We ran MACE-MPA-0 (machine-learned potential) on C1 Hf5 P4 [R-3m, No. 166] and found that its bulk modulus is 140 GPa.
When Ba2TiMoO6 [Fm-3m] is calculated with PET-OMat-S (machine-learned potential), the bulk modulus is 152 GPa.
Experimentally, CdO (Fm-3m) has a bulk modulus of 148 GPa (halite, static compression). We ran optB88-vdW on CdO [Fm-3m] and found that its bulk modulus is 136 GPa.
As measured, BaO (Fm-3m) has a bulk modulus of 75.4 GPa (rock salt, 298 K, adiabatic, Hill average of single-crystal constants, ultrasonic pulse). We ran PBE on rocksalt barium monoxide and found that its bulk modulus is 68 GPa.
We ran EAM (force field) on PtNiAgCu5 [Pmm2] and found that its bulk modulus is 114 GPa.
When Ge1 Mg1 N4 Pb2 [I-4, No. 82] is calculated with PET-MAD-S 1.6 (machine-learned potential), the bulk modulus is 103 GPa.
Experimentally, SmTe (cubic, Fm-3m) has a bulk modulus of 40 GPa. We ran PET-OMat-S (machine-learned potential) on samarium(II) telluride [P6$_{3}$/mmc, No. 194] (relaxed from the NiAs structure type) and found that its bulk modulus is 58 GPa.
When Ag5 Li3 O4 [C2/m, No. 12] is calculated with r2SCAN, the bulk modulus is 53 GPa.
When Al1 Co2 Ni1 [Pmmm, No. 47] is calculated with PET-OMat-S (machine-learned potential), the bulk modulus is 169 GPa.
We ran PET-OMAD-S (machine-learned potential) on TaNb2WB4 [R3m] and found that its bulk modulus is 239 GPa.
We ran MACE-MPA-0 (machine-learned potential) on Ag9 In2 Sb1 [P2/m, No. 10] and found that its bulk modulus is 71 GPa.
When C2 Ge2 Nb1 Si3 [P3m1, No. 156] is calculated with GFN1-xTB (tight binding), the bulk modulus is 97 GPa.
Experiment gives Mg (hcp, P63/mmc) a bulk modulus of 35 GPa (298 K). We ran PBE on fcc magnesium metal and found that its bulk modulus is 36 GPa.
We ran PET-OMat-S (machine-learned potential) on In1 Mn2 Ni4 Sb1 [R-3m, No. 166] and found that its bulk modulus is 133 GPa.
When Co1 Cu1 Pt2 [P-6m2, No. 187] is calculated with PET-OMat-S (machine-learned potential), the bulk modulus is 199 GPa.
We ran WC on HgZnS2 [P63mc] and found that its bulk modulus is 65 GPa.
When Au1 Sc1 Sn1 [F-43m, No. 216] (lattice parameters set to LuAuSn values) is calculated with PET-OMAD-S (machine-learned potential), the bulk modulus is 68 GPa.
When Zn2SiGeAs4 [Pc] is calculated with MACE-MPA-0 (machine-learned potential), the bulk modulus is 70 GPa.
We ran SevenNet-l3i5 (machine-learned potential) on Co6 Ta1 Ti1 [P4/mmm, No. 123] and found that its bulk modulus is 187 GPa.
We ran r2SCAN on C2 Mo1 Nb1 [P4/mmm, No. 123] and found that its bulk modulus is 327 GPa.
We ran MACE-MPA-0 (machine-learned potential) on Co1 Fe6 Pd5 [P4/mmm, No. 123] and found that its bulk modulus is 169 GPa.
When Ag3 Al1 Co2 [P2/m, No. 10] is calculated with PET-OMat-S (machine-learned potential), the bulk modulus is 107 GPa.
In experiments on CoCl2 (R-3m), the bulk modulus is 22.9 GPa. When cobalt dichloride [C2/m, No. 12] is calculated with rVV10, the bulk modulus is 29 GPa.
Experimentally, PbSe (Fm-3m) has a bulk modulus of 54 GPa (clausthalite). When rock-salt PbSe [Fm-3m] is calculated with PBEsol, the bulk modulus is 56 GPa.